Computed values

According to r2SCAN meta-GGA, HfNi3P2 [C2/m] has a mean Bader charge (Hf) of 1.81 e, a mean Bader charge (Ni) of -0.04 e and a mean Bader charge (P) of -0.85 e.

According to r2SCAN+rVV10, CdMnIn₄Se₈ [P4̄, No. 81] has a mean Bader charge (Cd) of 0.77 e, a mean Bader charge (Mn) of 1.12 e, a mean Bader charge (In) of 1.12 e and a mean Bader charge (Se) of -0.80 e.